Calculated properties

DFT-PBEsol gives orthorhombic ScCrH$_{2}$ in Pmmm, #47 a frequency of the lowest Γ-point optical mode (negative values denote imaginary frequencies) of 166.1 cm^-1.

DFT (LDA) predicts that trigonal LaYO$_{3}$ in P$\bar{3}$m1, #164 (+3.6% biaxial strain in the (0001) plane, other dimensions held) has a frequency of the lowest Γ-point optical mode (negative values denote imaginary frequencies) of 65.39 cm^-1, a ⟨ε$_{∞}$⟩ of 4.725, a mean long-wavelength refractive index of 2.174 and an optical birefringence (extraordinary minus ordinary) of 0.002.

DFT-PBE gives tetragonal GdPd$_{2}$P$_{2}$ in I4/mmm, #139 a frequency of the lowest Γ-point optical mode (negative values denote imaginary frequencies) of 61.64 cm^-1.

PET-OMat-S (machine-learned potential) gives Ni4SiGe3 in Pmn21 a frequency of the lowest Γ-point optical mode (negative values denote imaginary frequencies) of 97.20 cm^-1.